formula; space group; system; functional; calculated E_gap [eV]
K3Zn2F7; I4/mmm, tetragonal; +2.4% (100) biaxial strain, out-of-plane dimension fixed; r2SCAN50; 10.64
GaBP2; R3m, rhombohedral; +2% (0001) biaxial strain; GW (G0W0@r2SCAN); 1.53
Pd2CuAl; I4/mmm, tetragonal; -; PBEsol; 0.00
ordered Cd0.2Hg0.4Zn0.4S; I-4m2, tetragonal; -; HSE06; 1.57